DFT results

| Compound | Symmetry | Method | Calculated VBM–CBM gap [eV] |
|---|---|---|---|
| Mn6Ga2SnSi3 | Cmmm | vdW-DF-cx | 0.00 |